DFT results

According to r²SCAN, F incorporated on the O sublattice neighboring Hf incorporated on the Ge sublattice in alpha-quartz germanium(IV) oxide (P3_121, trigonal) (charge state +1) (remark: such values missed their lab check) has an initial-state Ge 2p core-level shift ΔE_B with respect to the perfect crystal for the atom at 4.5 Å from the defect centre of 1.34 eV, a Ge 2p binding energy shift from the defect-free crystal in the initial-state approximation, for one atom 4.8 Å from the defect centre (lower value of 2 site types at this distance) of 0.83 eV, a Ge 2p BE shift vs. defect-free bulk in the initial-state approximation (single atom 4.8 Å from the defect centre, higher-valued of 2 environments at this distance) of 0.93 eV, an initial-state O 1s core-level shift ΔE_B with respect to the perfect crystal for the atom at 4.8 Å from the defect centre of 0.81 eV and an initial-state O 1s core-level shift ΔE_B with respect to the perfect crystal for the atom at 6.1 Å from the defect centre of 1.01 eV. At the r²SCAN level, In on Ge's site next to interstitial F in diamond-cubic Ge (Fd-3m) (at the measured lattice, charge 0) (remark: such values missed their lab check; one k-point can split like atoms by about 0.3 eV) shows a Ge 2p binding energy shift from the defect-free crystal in the initial-state approximation, for one atom 4.3 Å from the defect centre (lower value of 2 site types at this distance) of -0.15 eV, a germanium 2p initial-state chemical shift in binding energy, referenced to the perfect lattice and averaged over the 2 atoms in the higher-valued of 2 distinct sets lying 4.3 Å from the centre of the defect of 0.09 eV, an initial-state Ge 2p core-level binding-energy shift relative to the perfect crystal, averaged over 2 atoms 4.4 Å from the defect center of -0.05 eV and an initial-state Ge 2p core-level shift ΔE_B with respect to the perfect crystal for the atom at 6.0 Å from the defect centre of 0.10 eV.